Simulation summary

When Te-site Sb in wurtzite zinc telluride (space group No. 186) is calculated with r²SCAN+rVV10 with HSE06 band edges, the number of unpaired electrons per defect of charge 0 is 1 and the number of unpaired electrons per defect of charge -1 is 0.00.
We ran r²SCAN+rVV10 on the (110) surface of Ag2CuAsSe4 (space group I-4) (ending in Se over AgAs) and found that its vacuum work function is 5.70 eV.
We ran r²SCAN on the (101) surface of Zr9Pt11 (space group I4/m) (ending in Pt over Pt and Zr) and found that its vacuum work function is 3.91 eV.
We ran r²SCAN on a dilute Sr solute in Heusler Co2MnGa (space group Fm-3m) (remark: it replaces Mn) and found that its enthalpy of solution at saturation is 5.71 eV, its volume change of the host lattice is 15.9 Å³ per solute atom and its impurity moment μ_imp is -0.1 μ_B.
We ran HSE on the (110) surface plane of weberite-type Y3TaO7 (space group No. 20) (outermost layer O, subsurface 2 O, from the bulk band edges) and found that its electron affinity is 1.86 eV.
We ran r²SCAN+rVV10 with HSE06 band edges on a vacant Sb site in InSbSe (space group No. 6) (at (0.2, 0, 0.39), Wyckoff 1a) and found that its number of unpaired electrons per defect of charge 0 is 1 and its number of unpaired electrons per defect of charge -1 is 0.00.
When a disordered solid solution of HfxCr1−xN (x = 0.75) (space group No. 225) is calculated with r²SCAN, the mean nearest-neighbour Hf–N distance is 2.24 angstrom and the mean nearest-neighbour Cr–N distance is 2.19 angstrom.
We ran r²SCAN+rVV10 on a dilute Cu solute in mitrofanovite Pt3Te4 (space group R-3m) (remark: it replaces Pt; with a chemical potential of -0.25 eV for the replaced atom) and found that its solution enthalpy referenced to the pure solute element is 0.83 eV.
When the (10-1) surface of Cu2MoO5 (space group C2/m) (ending in O over O) is calculated with r²SCAN, the E − E_VBM of occupied surface states is 0.14 eV and the azimuthally averaged tensile surface stress is 0.0 N/m.
We ran r²SCAN with HSE06 band edges on interstitial H in Li2Ti6O13 (space group C2/m) and found that its zero-phonon energy for hole capture at a centre of charge 0 is 3.92 eV, its Franck–Condon relaxation energy on hole trapping by the 0 charge state is 0.74 eV, its mean energy of the phonons coupled to hole capture by a centre of charge 0 is 90 meV, its lower limit of the Huang-Rhys parameter for hole capture at q = 0 is 8.2, its classical barrier for nonradiative hole capture in charge state 0 is 3.44 eV and its PL peak position for radiative hole capture by the 0 charge state is 3.18 eV.
We ran r²SCAN with HSE06 band edges on S on O's site in YP5O14 (space group C2/c) (site 8f at 0.08 0.07 0.09) (remark: further charges may be stable) and found that its transition level ε(2+/+) measured from the VBM is 1.21 eV, its transition level ε(2+/+) measured down from the CBM is 6.28 eV, its transition level ε(+/0) measured from the VBM is 1.73 eV and its transition level ε(+/0) measured down from the CBM is 5.77 eV.
When dilute B-site C in Co2B (dicobalt boride) (space group No. 140) is calculated with r²SCAN (remark: with a chemical potential of -0.57 eV for the replaced atom), the solution enthalpy referenced to the pure solute element is 1.59 eV.
We ran r²SCAN on the (101) surface plane of TmPtAl (space group No. 62) (outermost layer TmPt, subsurface Tm) and found that its azimuthally averaged tensile surface stress is 2.0 N/m.
We ran HSE on the (24-1) surface plane of Zn2WO4 (space group No. 15) (outermost layer a half layer of O, subsurface Zn, ZnWO2, a half layer of O and 2 O, from the bulk band edges) and found that its electron affinity is 4.02 eV.
When the (01-12) surface of Sr4RuO6 (space group R-3c) (ending in O over 2 Sr and, on the other side, ending in O over Sr) is calculated with r²SCAN, the mean surface energy γ is 1.18 J/m2 and the half the trace of the mean surface stress tensor (tensile positive) is 1.0 N/m.
We ran r²SCAN on the (110) surface plane of ZnBeSe2 (space group No. 33) (outermost layer BeSe, subsurface BeSe, from the bulk band edges) and found that its ionization energy is 6.09 eV.
When a dilute Cu solute in CaAuIn2 (space group Cmcm) is calculated with r²SCAN (remark: it replaces Au; with a chemical potential of -0.77 eV for the replaced atom), the solution enthalpy referenced to the pure solute element is 0.20 eV.
We ran r²SCAN on the (001) surface plane of Sr8Fe3N8 (space group No. 12) (outermost layer Fe, subsurface Sr) and found that its vacuum work function is 2.49 eV.
We ran HSE on the (10-11) surface plane of Sr3NiNb2O9 (strontium nickel niobate) (space group No. 164) (outermost layer a half layer of NiO2, subsurface SrO, from the bulk band edges) and found that its electron affinity is 2.29 eV.
When N-site P in Y2(CN2)3 (yttrium cyanamide) (space group No. 167) is calculated with r²SCAN with HSE06 band edges (remark: further charges may be stable), the emission linewidth at 300 K for electron capture by the +1 charge state is 0.61 eV.
When Ag-site Sr in Ag2SiO3 (silver metasilicate) (space group No. 19) (at (0.1, 0.13, 0.62), Wyckoff 4a) is calculated with r²SCAN with HSE06 band edges (remark: further charges may be stable), the transition level ε(+/0) measured from the VBM is 1.93 eV and the transition level ε(+/0) measured down from the CBM is 0.09 eV.
When interstitial H in Ba3ThSe5S2 (space group Imm2) is calculated with HSE, the transition level ε(+/-) measured from the VBM is 0.93 eV and the transition level ε(+/-) measured down from the CBM is 1.55 eV.
When a self-trapped hole polaron in MgHgZn2S4 (space group No. 121) is calculated with r²SCAN (remark: no self-trapped carrier was found), the energy gain upon self-trapping is 0.00 eV.
We ran r²SCAN with HSE06 band edges on a Sn-on-W antisite in kiddcreekite (Cu6SnWS8) (remark: further charges may be stable) and found that its number of unpaired electrons per defect of charge -1 is 1 and its number of unpaired electrons per defect of charge -2 is 0.00.
When P-site O in Ag3P11 (space group No. 8) (at (0.81, 0, 0.04), Wyckoff 2a) is calculated with DD-RSH-CAM, the transition level ε(+/-) measured from the VBM is 0.93 eV and the transition level ε(+/-) measured down from the CBM is 0.54 eV.
We ran r²SCAN+rVV10 on the (100) surface plane of Hg2CdS3 (space group No. 36) (outermost layer HgS, subsurface CdS, from the bulk band edges) and found that its ionization energy is 5.30 eV.
We ran r²SCAN with HSE06 band edges on BiAl2S4 (space group No. 126) (remark: only lower bounds) and found that its n-type Fermi-level limit below the conduction band edge is 0.72 eV.
We ran HSE on S vacancy in CdAl4Sb4S (space group R3m) and found that its transition level ε(2+/0) measured from the VBM is 0.18 eV and its transition level ε(2+/0) measured down from the CBM is 1.16 eV.
When the (010) surface of CrAsO4 (space group Pnma) (ending in half a plane of Cr over O, from the bulk band edges) is calculated with r²SCAN+U, the ionization energy is 5.94 eV.
We ran r²SCAN on YP3O9 (yttrium polyphosphate) (space group No. 11) and found that its heat of formation is -2.73 eV per atom.
When the (100) surface plane of Ca2ZnSi2O7 (space group No. 113) (outermost layer O, subsurface Ca, from the bulk band edges) is calculated with HSE, the ionization energy is 8.34 eV.
When the (001) surface plane of TbZrSb (space group No. 139) (outermost layer Tb, subsurface Sb) is calculated with r²SCAN+rVV10, the outward displacement of the outermost Tb atoms relative to the slab centre is -0.18 angstrom.